Calculations on the Ag-Au compound AgAu2 (space group Cmcm) (-1% biaxial strain in the (001) plane) with PBE yield a d_max from Ag to its first coordination shell of 2.951 Å and a perpendicular strain ε⊥ along the (001) normal of 1.426 %.